Crystal; Symmetry; System; Functional; Remark; Electron effective mass [m0]
BaMg2P2; P-3m1; +0.75% biaxial strain in the (0001) plane; WC; -; 0.38
Ga6AlP7; R3m, no. 160; uniaxial [11-20] strain of +2%; GGA-PBE; doubtful; 0.30
KTlAl2F8; Cmmm; -; RPBE; -; 0.83
Ga3Al3As5Sb; Cm, no. 8; (001) biaxial strain, ε = +2%; GGA-PBE; doubtful: the gap is so narrow that the bands may be inverted; 0.03